DFT results

According to PBEsol, tetragonal Ca2NbPbO6 in P4/mmm, tetragonal has a mass density of 5.555 g/cm3, a nearest-neighbor distance averaged over all atoms of 2.190 Å, an a of 4.133 Å, a length of lattice vector c of 8.334 Å and a mean Ca-site bond distance (CN = 12) of 2.933 Å.

According to PBEsol, hexagonal indium nitride in P63/mmc, hexagonal has a mass density of 8.267 g/cm3, a nearest-neighbor distance averaged over all atoms of 2.349 Å, an a of 3.255 Å, a length of lattice vector c of 5.641 Å and a shortest In nearest-neighbor distance of 2.349 Å. Experiment gives InN (wurtzite, P63mc) a density of 6.78 g/cm³.

According to PBEsol, rhombohedral Pt4GeSi3 in R3m, rhombohedral has a mass density of 12.96 g/cm3, a nearest-neighbor distance averaged over all atoms of 2.493 Å, an a of 6.957 Å, a length of lattice vector c of 8.594 Å and a mean Pt-site bond distance (CN = 13) of 2.938 Å.

According to PBE, cubic tungsten disilicide in Fm-3m, cubic has a mass density of 7.808 g/cm3, a nearest-neighbor distance averaged over all atoms of 2.550 Å, an a of 5.889 Å and a shortest W nearest-neighbor distance of 2.550 Å. Experiment gives WSi2 (I4/mmm) a density of 9.86 g/cm³.

According to PBE, ZnCo2Se4 in Fd-3m has a mass density of 6.258 g/cm3, a nearest-neighbor distance averaged over all atoms of 2.411 Å, an a of 10.20 Å and a mean Co-site bond distance (CN = 6) of 2.399 Å.

At the PBE+D3(BJ) level, trigonal TiWS3Se in P3m1, trigonal shows a mass density of 6.128 g/cm3, a nearest-neighbor distance averaged over all atoms of 2.435 Å, an a of 3.255 Å, a length of lattice vector c of 12.01 Å and a mean W-site bond distance (CN = 6) of 2.478 Å.

At the PBEsol level, rhombohedral Ba3Mn2Se8 in R-3m, rhombohedral shows a mass density of 5.384 g/cm3, a nearest-neighbor distance averaged over all atoms of 2.448 Å, an a of 6.714 Å, a length of lattice vector c of 27.34 Å and an average distance from the Se site to its first coordination shell of 2.215 Å.

According to r2SCAN, rhombohedral LiBiSe3 in R-3c, rhombohedral has a mass density of 5.892 g/cm3, a nearest-neighbor distance averaged over all atoms of 2.542 Å, an a of 7.674 Å, a length of lattice vector c of 15.01 Å and a mean Bi-site bond distance (CN = 6) of 2.896 Å.

According to rVV10, SnO in Pmn21 has a mass density of 5.674 g/cm3, a nearest-neighbor distance averaged over all atoms of 2.167 Å, an a of 3.410 Å, a cell parameter along the b axis of 5.888 Å, a length of lattice vector c of 3.928 Å and a shortest Sn nearest-neighbor distance of 2.167 Å. In experiments on SnO (tetragonal, P4/nmm), the density is 6.446 g/cm³ (273 K).

At the PBEsol level, tetragonal PtCu in P4/mmm, tetragonal shows a mass density of 16.10 g/cm3, a nearest-neighbor distance averaged over all atoms of 2.630 Å, an a of 2.737 Å, a length of lattice vector c of 3.563 Å and a shortest Pt nearest-neighbor distance of 2.630 Å. In the lab, PtCu (hongshiite, R-3m) shows a density of 15.63 g/cm³.

According to PBE, rhombohedral sodium indate in R-3m, rhombohedral (under 4.5 GPa) has a mass density of 5.703 g/cm3, a nearest-neighbor distance averaged over all atoms of 2.267 Å and a mean In-site bond distance (CN = 4) of 2.218 Å.

According to PBE, monoclinic MgMnZnN3 in Cc, monoclinic (spins antiparallel between neighbouring (001) planes) has a mass density of 4.400 g/cm3 and a nearest-neighbor distance averaged over all atoms of 1.862 Å.